Computed values

reaction Ta((CH3)3CNH)(NH2)* + H* → Ta(NH2)* + (CH3)3CNH2* on N-terminated ε-TaN(10-11) by harmonic transition-state theory on r²SCAN+rVV10//rev-vdW-DF2 (remark: the same calculation in rev-vdW-DF2 missed its lab check on barriers) -> log10 of the forward rate coefficient in s⁻¹ per surface site at 200 °C, for unit coverages of the reactants -11.0, log10 of the forward rate coefficient in s⁻¹ per surface site at 300 °C, for unit coverages of the reactants -6.6, log10 of the forward rate coefficient in s⁻¹ per surface site at 400 °C, for unit coverages of the reactants -3.6, log10(k_rev/s⁻¹) at 300 °C, per site at unit coverages 4.2
saddle-point configuration for an inward S hop at the Ir(111) surface, 1.7 S atoms/nm², between its most stable site up to 2.15 Å deep and that 2.15 to 4.3 Å deep by rev-vdW-DF2 (remark: the saddle leads to a state with a displaced host atom) -> maximum displacement of the host atoms 2.84 angstrom, host deformation energy 6.99 eV
amorphous In₂O₃, O atom (bonded to 4 In; 3.04 Å from the defect) at an O vacancy (charge 0; the missing O was bonded to 3 In; nearest metals In at 1.7 Å, In at 2.1 Å, In at 2.3 Å, In at 3.3 Å and In at 4.0 Å) by r²SCAN (remark: not checked against measurements; a learned potential made the glass; the structure isn't a minimum in HSE06; it may ionize in a larger cell; with the core hole its sign may differ) -> ΔE_B(O 1s, initial state) with respect to the pristine-film O average 0.09 eV, initial-state contribution to the O 1s binding energy shift, referenced to the same atom with no defect present -0.02 eV
the reaction CH3CH2CH2CH3* → CH3CH2CH2CH2* + H* on N/Ti-terminated TiN(100) by r²SCAN+rVV10//rev-vdW-DF2 (remark: not checked against measurements) -> ΔE_r (each adsorbed species calculated separately) 0.83 eV
solid Si2I6, molecular crystal, space group R-3, 1 formula unit per primitive cell by PBE0-D4//rev-vdW-DF2 (remark: the same calculation in rev-vdW-DF2 missed its lab check on differences between like compounds) -> energy of sublimation in the static-lattice approximation 132.2 kJ/mol, sublimation enthalpy ΔH_sub at 298 K 127.3 kJ/mol, DFT-D4 dispersion term in the electronic sublimation energy 141.7 kJ/mol
dissociative electron attachment to gas-phase HfCl(OH) producing HfCl⁻ and OH by PBE0-D3(BJ)//ωB97X-D3(BJ) (remark: not checked against measurements; the spin-orbit correction may lower a closed shell slightly too much) -> minimum energy thermochemically required for the reaction at 0 K 5.09 eV
hexagonal gallium nitride, V_N-As_N complex, in its lowest form at each charge by r²SCAN (remark: not checked against measurements) -> relaxation volume (charge state +1, electron reservoir at the VBM) 16.2 Å3, defect relaxation volume in charge state +1 at E_F = E_CBM 22.0 Å3, rate of change of the formation energy with equibiaxial tensile strain in (001), charge +1, Fermi level at the top of the valence band -281 meV/%, lowest slope of formation energy vs. tensile strain among defect orientations, uniaxial stress along [100], charge +1, Fermi level at the valence band maximum -131 meV/%, formation energy change per unit tensile strain under [100] uniaxial stress, highest value over orientations, q = +1, E_F at the valence band maximum -55 meV/%
CH₃CHCH(a) → CH₃CCH(a) + H(a) on the Mo(321) facet by r²SCAN+rVV10//rev-vdW-DF2 (remark: not checked against measurements) -> ΔE_r (each adsorbed species calculated separately) -1.09 eV
gas-phase reaction SiI3OCH(CH2N(CH3)2)(CH3) → SiI3OCH(CH2NCH3)(CH3) + CH3 by r²SCAN-D4//PBE0-D3(BJ) (remark: not checked against measurements; a species has a lower, rearranged form) -> molar reaction enthalpy at 298 K 258.3 kJ/mol
HfCl₄ adsorbed on low-cristobalite SiO₂(101) with a surface Si–H density of 4.9 nm⁻², coverage 0.61 per nm², intact by r²SCAN+rVV10 -> nearest nonbonded approach of adsorbate Hf to surface O 3.60 angstrom, maximum change in Hf–Cl bond length upon adsorption 0.010 angstrom
CH3N(C)CH adsorbed on Co(0001) by rev-vdW-DF2 -> nearest surface Co distance from adsorbate C 1.83 angstrom, nearest surface Co distance from adsorbate N 2.08 angstrom, longest intra-adsorbate C-N bond length 1.47 angstrom, longest intra-adsorbate C-H bond length 1.11 angstrom
zinc-blende cadmium sulphide [F4̄3m], Ge_S by r²SCAN (remark: this charge state isn't settled) -> distance between Ge and its nearest neighbor S in the +1 charge state 2.37 angstrom, magnitude of the Ge displacement from its lattice site for defect charge +1 0.85 angstrom
W in fcc Cu at the Σ = 11 symmetric tilt boundary, GB plane (113), rotation axis [11̄0], one solute atom per 0.85 nm² by RPBE (remark: the same calculation in r2SCAN missed its lab check) -> energy change on moving the solute from a substitutional site in bulk Cu to the most stable segregation site -0.12 eV
pristine Ru(0001), surface Ru atom (bonded to 9 Ru, and to O of the adsorbate; level with the adsorbate-free surface's top heavy atom) beside intact adsorbed EtOH, coverage 0.99 per nm² by r²SCAN ΔSCF on r²SCAN+rVV10 geometries -> E_B(Ru 3d5/2) (E_F = 0, calibrated to one experimental line) 279.83 eV, Ru 3d5/2 core-level shift with respect to the substrate line -0.17 eV, initial-state component of the Ru 3d5/2 binding energy shift with respect to the substrate line -0.12 eV, Ru 3d5/2 final-state shift vs. the substrate line -0.05 eV
an N dangling bond (backed by three Ga) near the interface of Si3N4 on the polar faces of GaN, 0.8 Å into the GaN from interface 2, the N face, (000-1), of GaN against Si3N4, total charge +1, reaction: N-H + H on an anion → bare N + H2 by HISS (remark: one path at one site in one model; the end was held apart, and is no minimum; a doubtful saddle; no saddle lies above both ends; a lower spin state wasn't relaxed; not checked against measurements) -> reverse activation energy 0.00 eV
H-Si(110) surface with each top Si atom singly terminated, etch step (*Si)(*SiH)2SiH + HBr(g) → (*Si)(*SiH)SiHBr + *SiH2 (HBr breaking the Si-Si chain bond), 1.25 nm² cell by RPBE//r²SCAN+rVV10 (remark: r2SCAN+rVV10 missed its lab check on barriers) -> energy barrier from the adsorbed reactants to the transition state 1.69 eV, transition-state energy relative to the separated reactants 1.74 eV, reverse activation energy 1.03 eV, largest energy rise from any state to a later one on the reaction profile (overall barrier) 1.74 eV
gallium atom replacing selenium in a free-standing 2H-WSe₂ monolayer by HSE (remark: the spin is unsure; such sites, shapes and spins missed their lab check) -> total spin moment, charge state 0 1 μ_B
tetragonal PTO, H_O, on the 1b site with 1 Ti neighbours at a mean 1.76 Å by HSE (remark: this method missed its lab check on levels) -> emission linewidth at room temperature for hole capture by the 0 charge state 0.72 eV
H/Si(110) surface, H-covered everywhere but the reaction site, reaction SiH2Cl2(g) → SiH2Cl* + Cl* (dissociative adsorption) at two bonded surface atoms (bare Ge and bare Ge), 1.25 nm² cell by rev-vdW-DF2//r²SCAN+rVV10 (remark: r2SCAN+rVV10 missed its lab check on barriers) -> activation barrier from the adsorbed state 0.45 eV, transition-state energy relative to the separated reactants 0.10 eV, reverse activation energy 1.48 eV, maximum uphill energy along the reaction pathway, from any state to any later one 0.45 eV
otherwise hydrogen-covered silicon (001)-(2×1) surface, reaction SiH2Cl2(g) → SiH2Cl* + Cl* (dissociative adsorption; SiH2Cl goes to the C atom and Cl to the Si atom) at the two atoms of one dimer (bare Si and bare C), 2.36 nm² cell by transition-state theory on HSE06-D3(BJ)//r²SCAN+rVV10 (remark: r2SCAN+rVV10 missed its lab check on barriers) -> lg(r/s⁻¹) per free surface site, gas → TS, 1 Torr, 600 °C 4.3, lg(r/s⁻¹) per free surface site, gas → TS, 1 Torr, 800 °C 3.8, lg(r/s⁻¹) per free surface site, gas → TS, 1 Torr, 1000 °C 3.6
single Br atom on free-standing nanoporous graphene (one hexagon of six C atoms removed, 6 pore-edge atoms substituted by O) by HSE06-D3(BJ) on r²SCAN+rVV10 geometries (remark: barely checked against measurements) -> E(host) + E(free atom) − E(host + atom) at the lowest-energy site 0.75 eV, energy relative to ½ Br2 (at its deepest site) 0.40 eV
rhombohedral BTO, Cᵢ by HSE -> distance between C and its nearest neighbor O in the +4 charge state 1.27 angstrom, distance between C and its nearest neighbor O in the +2 charge state 1.27 angstrom, distance between C and its nearest neighbor O in the -1 charge state 1.30 angstrom, distance between C and its nearest neighbor O in the -2 charge state 1.34 angstrom
RhCl(CO)₂ adsorbed on Si-terminated MnP-type RhSi(011) (axes b < a < c) by r²SCAN+rVV10//rev-vdW-DF2 (remark: the same calculation in rev-vdW-DF2 missed its lab check) -> adsorption energy (negative values indicate binding) -3.83 eV, ΔE_f (vs. Rh(s), CH₄(g), H₂O(g), HCl(g), H₂(g)) 1.81 eV
oxygen vacancy (V_O) close to the interface between amorphous Al₂O₃ and amorphous In₃GaZn₂O₈, 2.0 Å into the amorphous Al2O3 from interface 1, at a site bonded to 2 Al + 1 In by HSE (remark: one site in one model) -> total spin magnetization in charge state +2 0.00 μ_B, shortest distance between neighbouring atoms across the vacancy, Al-In, charge state +2 3.28 angstrom